Ga6Mn5 in Immm by HSE12 -> total magnetic moment per atom 1.70 Bohr magnetons per atom
Fe3Pt2 in I4/mmm by r²SCAN -> total magnetic moment per atom 2.03 Bohr magnetons per atom